Al2LuLaO6 (space group R32) by HSE06@PBE → calculated bandgap energy 7.19 eV
Sr3Mo2O9 (space group R-3c) by DFT-LDA → mean atomic volume 12.5 Å³/atom